{"formula": "amorphous InGaZnO4 of low density (5.24 g/cm³)", "case": "O atom (bonded to 2 In and 1 Zn; 1.97 Å from the defect) at interstitial H (charge -1; as a hydroxyl; nearest metals Zn at 2.3 Å, Zn at 2.6 Å, In at 2.9 Å, In at 3.0 Å and In at 3.3 Å)", "xc": "HSE06 on r²SCAN geometries", "remark": "such values missed their lab check; a learned potential made the glass; metals trap two of the electrons, and in HSE06 such forms are almost never as stable as charge +1", "nuclear quadrupole coupling constant C_Q of ¹⁷O [MHz]": 3.20}
{"formula": "(2×1) Si(100) with one fluorine atom chemisorbed on each atom of the surface dimers", "case": "etch step (*Si)2(*SiF)SnF + HF(g) → (*Si)(*SiF)SnF2 + *SiH (HF breaking the Sn-Si back bond; Sn in place of the reacting Si atom), 1.18 nm² cell", "xc": "r²SCAN+rVV10", "remark": "not checked against measurements", "adsorption energy E_ads before reaction (negative = exothermic) [eV]": -0.67, "relative energy of the product (separated reactants = 0) [eV]": 0.00}
{"formula": "dissociation of adsorbed CH2CH(CH)O into adsorbed CH2CH(C)O and H on Mo(111)", "xc": "optB88-vdW//rev-vdW-DF2", "remark": "the same calculation in rev-vdW-DF2 missed its lab check", "activation energy from the adsorbed reactant [eV]": 0.34}
{"formula": "product complex of the gas-phase reaction Hf(N(CH3)2)3Cp + Si(OH)(NH2)3 → Hf(OSi(NH2)3)(N(CH3)2)2Cp + HN(CH3)2", "case": "singlet; second reactant: a molecular model of a silanol on nitride; surface modeled: silicon nitride", "xc": "ωB97M-V//ωB97X-D3(BJ)", "remark": "not checked against measurements", "enthalpy at 298 K with respect to the infinitely separated reactants [kJ/mol]": -150.8}
{"formula": "C2H2 adsorbed on the (110) facet of tetragonal-phase MoSi2 terminated by molybdenum and silicon", "xc": "detailed balance with unit sticking on RPBE//rev-vdW-DF2", "remark": "the same calculation in rev-vdW-DF2 missed its lab check on binding energies", "log10(k_des/s⁻¹) at 200 °C": -7.5, "log10(k_des/s⁻¹) at 300 °C": -3.2, "log10(k_des/s⁻¹) at 400 °C": -0.1}
{"formula": "gaseous SOI2⁻", "case": "doublet, anion of: diiodooxosulfur", "xc": "ωB97X-D3(BJ)", "sulfur–oxygen distance [Å]": 1.465, "S–I distance (center to ligand) [Å]": 2.743, "I–S–I interatomic angle [degrees]": 157, "bond angle ∠(I–S–O) [degrees]": 102}
{"formula": "hydroxylated ZrO2(-111) in the monoclinic phase, with 4.5 bridging OH/nm²", "case": "tetrakis(dimethylamido)hafnium adsorbed on a full inhibitor layer of butylphosphonic acid (bound by BuPO3H2 + OH* → PC4H10O3* + H2O; 4.5 per nm²), less one molecule per cell,, 1.33 nm² cell", "xc": "r²SCAN+rVV10", "remark": "the reference layer relaxed to a lower form", "nearest-neighbour distance from the molecule's Hf to inhibitor H [Å]": 3.08, "h(Hf) of the precursor above the uppermost heavy atom of the unperturbed layer [Å]": 1.7, "net molecular charge in the adsorbed state (Bader partitioning) [e]": 0.02}
{"formula": "polar orthorhombic (Pca21) HfO2 with Lu on 6.25% of the cation sites and compensating vacancies on 1.56% of the O sites", "case": "stress-free, one quasi-random Hf30Lu2O63 cell, uniform polarization reversal with the polar and spacer layers swapping roles", "xc": "DFT-r2SCAN", "remark": "not checked against measurements; another path to the same state is lower", "ferroelectric switching barrier [meV per formula unit]": 72.4}